Simulation summary

Formula  Symmetry  Case  experiment  Theory  Result
delta-WN  P-6m2  +0.8% biaxial strain in the (0001) plane  -  PBE+SOC  DOS within ~0.2 eV of EF 0.532 states/eV per atom; ⟨vF⟩ 6.473 10⁵ m/s
ordered Zr₀.₅Ti₀.₅N  R3̄m  -  -  optB88-vdW  DOS within ~0.2 eV of EF 0.411 states/eV per atom; ⟨vF⟩ 6.526 10⁵ m/s
SbGaPAs  Pmm2  -  -  PBEsol  DOS within ~0.2 eV of EF 0.467 states/eV per atom; ⟨vF⟩ 5.524 10⁵ m/s
bcc elemental iron  -  -  ordered moment = 2.22 μB (bcc, for Fe, polarised neutron diffraction)  PBE  DOS within ~0.2 eV of EF 0.937 states/eV per atom; ⟨vF⟩ 4.152 10⁵ m/s; spin polarisation near the Fermi level 46.53 %; max. atomic spin moment ms 2.160 Bohr magnetons
Zr₃AlN  Cmcm  biaxial ε∥ = -0.5%, (001) plane  -  PBE  DOS within ~0.2 eV of EF 0.601 states/eV per atom; energy relative to the unstrained structure 0.835 meV atom⁻¹; half-trace of the in-plane stress tensor (compression negative) -1.381 GPa
Si₃C  R3m  [0001] axis strained uniaxially by -1%  -  PBEsol  DOS within ~0.2 eV of EF 0.219 states/eV per atom; ⟨vF⟩ 7.967 10⁵ m/s
PbSiGe  Cm  -  -  PBE  DOS within ~0.2 eV of EF 0.116 states/eV per atom
B2 NiMn  -  -  -  PBEsol  DOS within ~0.2 eV of EF 0.763 states/eV per atom; spin polarisation near the Fermi level -66.14 %; max. atomic spin moment ms 3.340 Bohr magnetons